First-principles data

According to r2SCAN, the (0 0 1) surface plane of orthorhombic IrSc3O (space group Cmcm) (top layer a half layer of O, then Sc) has an isotropic part of the surface stress tensor (positive for tension) of 0.2 N/m.